DFT results

r2SCAN meta-GGA predicts that monoclinic zinc metal in C2/m, #12 has an elastic stiffness C46 of 0.5 GPa.
r2SCAN meta-GGA gives CaHf(BO3)2 in R-3 an elastic stiffness C11 of 273 GPa, an elastic stiffness C12 of 85.8 GPa, an elastic stiffness C13 of 81.0 GPa, an elastic stiffness C33 of 141 GPa, an elastic stiffness C44 of 49.4 GPa and an elastic stiffness C14 of 20.6 GPa.